DFT results

1. Ba$_3$Pd$_3$Cu, film with its surfaces parallel to the (001) planes, film thickness ~15 Å, plane indexed on the ordered lattice: DFT-PBEsol work function 2.6 eV
2. 1T'-WTe$_2$ (P2$_1$/m), freestanding sheet, 2L: rev-vdW-DF2 density of states within about 0.2 eV of the Fermi level 0.183 states/eV per atom
3. GdZn$_2$Al$_2$ (Fmmm): DFT-r2SCAN density of states within about 0.4 eV of the Fermi level 0.258 states/eV per atom, spin polarisation near the Fermi level -12.07 %, largest spin moment on one atom 7.185 μB
4. CaZnSn (F-43m), neutral vacant Zn site (Vac$_{Zn}$), cell size N$_{atoms}$ = 24: DFT-HSE06 density of states within about 0.4 eV of the Fermi level 0.218 states/eV per atom
5. B$_5$P$_2$As$_2$Sb (R3m), Bi substituting for As (Bi$_{As}$) (site 2 of 2), 1/6 substitution: GFN1-xTB (tight binding) computed widest gap near the Fermi level 1.045 eV, computed gap between filled and empty levels 1.045 eV
6. BaGeOsO$_6$ (11-20) (P312), 5.2 Å thick film: MACE-MPA-0 (machine-learned potential) surface energy 0.4 J/m²
7. Y$_4$Ga$_2$O (I4/mmm), neutral Y-on-Ga antisite (Y$_{Ga}$), 35-atom cell, μ$_i$ = μ$_i$(pure element): DFT (LDA) (remark: doubtful: it includes the strain energy of another functional's geometry) defect formation energy 2.8 eV
8. CsCuCoS$_2$ (100) (I-4m2), 3.8 Å thick film: DFT-r2SCAN density of states within about 0.2 eV of the Fermi level 0.295 states/eV per atom, largest spin moment on one atom 1.513 μB
9. BaBi$_5$ (100) (Immm), 10.1 Å thick film: SevenNet-0 (machine-learned potential) surface energy 0.1 J/m²
10. Ag$_2$MnSbSe$_4$ (Pmn2$_1$), neutral vacant Sb site (Vac$_{Sb}$), cell size N$_{atoms}$ = 32: DFT-HSE06 net spin moment of the cell 15.9 μB, largest spin moment on one atom 4.373 μB
11. ScRuIn, film with its surfaces parallel to the (10-10) planes, approximately 11 Å thick, indexed in the ordered unit cell, with Cd on the outermost In sites: DFT-PBEsol mean distance to the nearest neighbour 2.708 Å, height between the outermost atoms 9.659 Å, distance from a replaced site to the nearest atom of the rest of the film 2.779 Å
12. MgLa$_2$Ga$_2$, film with its surfaces parallel to the (100) planes, approximately 8 Å thick, indexed in the ordered unit cell, with Sn on the outermost Ga sites: DFT-PBEsol work function 3.1 eV